Calculated properties

Within HSE12s, W3VCN (space group Imm2, orthorhombic) is found to have a density of states N(E) averaged over approximately E_F ± 0.2 eV of 0.248 states/eV per atom.
RhNi3Al4 (space group Im-3m) was studied in PBEsol, where its density of states N(E) averaged over approximately E_F ± 0.2 eV equals 0.543 states/eV per atom.
Within PBEsol, La3Hg2 (space group I4/mmm, tetragonal) is found to have a density of states N(E) averaged over approximately E_F ± 0.2 eV of 1.132 states/eV per atom, a G_Hill of 19.41 GPa, a Young's modulus (Voigt–Reuss–Hill average) of 49.79 GPa, a single-crystal elastic constant C11 of 54.58 GPa, a single-crystal elastic constant C12 of 27.22 GPa and a single-crystal elastic constant C13 of 31.91 GPa.
Zr2TiC3 (space group I4/mmm, tetragonal) was studied in r2SCAN+rVV10, where its density of states N(E) averaged over approximately E_F ± 0.2 eV equals 0.118 states/eV per atom.
Within r²SCAN, Cr2GaC (space group R3m) is found to have a density of states N(E) averaged over approximately E_F ± 0.2 eV of 0.635 states/eV per atom and an average band velocity magnitude at E_F of 3.027 10⁵ m/s.
zirconium trialuminide (space group Pm-3m, cubic) (under 12 GPa pressure) was studied in PBEsol, where its density of states N(E) averaged over approximately E_F ± 0.2 eV equals 0.409 states/eV per atom and its average band velocity magnitude at E_F equals 7.791 10⁵ m/s.
Within r²SCAN, Y2InGe (space group Amm2, orthorhombic) is found to have a density of states N(E) averaged over approximately E_F ± 0.2 eV of 0.626 states/eV per atom, an average band velocity magnitude at E_F of 3.810 10⁵ m/s, a directionally averaged bare plasma frequency of 3.377 eV and a product of resistivity and electron mean free path, averaged over directions of 18.49 10⁻¹⁶ Ω m².
Within HSEsol, CrFe4Pt (space group F-43m, cubic) is found to have a density of states N(E) averaged over approximately E_F ± 0.2 eV of 0.220 states/eV per atom, a DOS spin polarization near E_F of 18.54 % and a largest local spin magnetic moment μ_spin of 3.735 Bohr magnetons.
Within r²SCAN, Pd2AgSn2 (space group P3m1, trigonal) is found to have a density of states N(E) averaged over approximately E_F ± 0.2 eV of 0.297 states/eV per atom, a directionally averaged bare plasma frequency of 5.212 eV, an unscreened plasma energy in the basal plane of 5.737 eV, a free-carrier plasma energy in the c direction of 3.958 eV, a product of resistivity and electron mean free path, averaged over directions of 15.59 10⁻¹⁶ Ω m² and a basal-plane resistivity scaling figure of merit (ρ_0λ) of 13.40 10⁻¹⁶ Ω m².
molybdenum disilicide (space group P4/mmm, tetragonal) was studied in HISS, where its density of states N(E) averaged over approximately E_F ± 0.2 eV equals 0.500 states/eV per atom.
Within PBEsol, Ca2HfSe4 (space group I4/mmm, tetragonal) is found to have a density of states N(E) averaged over approximately E_F ± 0.2 eV of 0.089 states/eV per atom.
Within HISS, HfZrMoZn (space group P4mm) is found to have a density of states N(E) averaged over approximately E_F ± 0.2 eV of 0.714 states/eV per atom and an average band velocity magnitude at E_F of 4.424 10⁵ m/s.
MoNb4N5 (space group P-6m2, hexagonal) was studied in HSE06, where its density of states N(E) averaged over approximately E_F ± 0.2 eV equals 0.165 states/eV per atom, its G_Hill equals 242.6 GPa, its Young's modulus (Voigt–Reuss–Hill average) equals 594.3 GPa, its single-crystal elastic constant C11 equals 663.4 GPa, its single-crystal elastic constant C12 equals 200.8 GPa and its single-crystal elastic constant C13 equals 168.3 GPa.
MgTaZn (space group P4/nmm, tetragonal) was studied in r2SCAN+SOC, where its density of states N(E) averaged over approximately E_F ± 0.2 eV equals 0.444 states/eV per atom.
Within LDA, In3Ge2Bi2 (space group C2/m) is found to have a density of states N(E) averaged over approximately E_F ± 0.2 eV of 0.395 states/eV per atom.
Within PBEsol, Nb5Mo3 (space group P4/mmm, tetragonal) (under biaxial strain of +2% in the (100) plane) is found to have a density of states N(E) averaged over approximately E_F ± 0.2 eV of 0.803 states/eV per atom, an elastic strain energy of 17.28 meV atom⁻¹ and a ⟨σ_∥⟩ (tension positive) of 7.800 GPa.